Computed values

When an O atom (bonded to C, and to W of the surface) of intact adsorbed W(CO)6 on pristine tungsten (110) substrate (surface coverage 0.88 nm⁻²) is calculated with RPBE ΔSCF on r²SCAN+rVV10 geometries (remark: its lab check passed, but had no case like this; partly dissociated, with a bond stretched by over 18%; at best metastable, as a reacted form is lower), the O 1s binding energy (referenced to the Fermi level, calibrated to one measured line) is 531.05 eV.
We ran r²SCAN ΔSCF on r²SCAN+rVV10 geometries on an O atom (bonded to C and Si; one of 3 alike) of intact adsorbed Si(OEt)4 on amorphous Al₂O₃ surface at a coverage of 7.2 OH per nm² (surface coverage 0.45 nm⁻²) (remark: its lab check passed, but had no case like this; one small patch, and a learned potential made the glass; the surface is metastable, as it has a lower form) and found that its BE(O 1s) relative to E_vac of the surface prior to adsorption (single-line experimental calibration) is 538.02 eV, its ΔBE(O 1s) vs. the substrate peak is 1.98 eV, its O 1s XPS shift due to initial-state effects, measured from the substrate's own peak is 1.35 eV and its final-state (screening) contribution to the O 1s binding energy shift from the substrate line is 0.63 eV.
We ran r²SCAN ΔSCF on r²SCAN+rVV10 geometries on an O atom (bonded to H and C, and to Hf of the surface; donating 2 H bonds to O) of intact adsorbed 2,2,6,6-tetramethyl-3,5-heptanedione (enol) on hydroxylated m-HfO₂(-111) with terminal and bridging OH coverages of 2.3 and 2.3 nm⁻² (surface coverage 0.57 nm⁻²) (remark: its lab check passed, but had no case like this; at best metastable, as a reacted form is lower) and found that its BE(O 1s) relative to E_vac of the surface prior to adsorption (single-line experimental calibration) is 538.94 eV, its ΔBE(O 1s) vs. the substrate peak is 3.73 eV, its O 1s XPS shift due to initial-state effects, measured from the substrate's own peak is 2.64 eV and its final-state (screening) contribution to the O 1s binding energy shift from the substrate line is 1.09 eV.
We ran r²SCAN ΔSCF on r²SCAN+rVV10 geometries on a surface O atom (bonded to H and Si, and to Ti of the adsorbate; 3.3 Å below the adsorbate-free surface's top heavy atom) beside intact adsorbed TiBr4 on TMS-functionalized α-cristobalite SiO₂(101) with 2.4 O-TMS and 2.4 OH per nm² (surface coverage 0.61 nm⁻²) (remark: its lab check passed, but had no case like this; one of several forms of this termination) and found that its BE(O 1s) relative to E_vac of the surface prior to adsorption (single-line experimental calibration) is 538.30 eV, its ΔBE(O 1s) vs. the substrate peak is 1.03 eV, its O 1s XPS shift due to initial-state effects, measured from the substrate's own peak is 1.25 eV and its final-state (screening) contribution to the O 1s binding energy shift from the substrate line is -0.22 eV.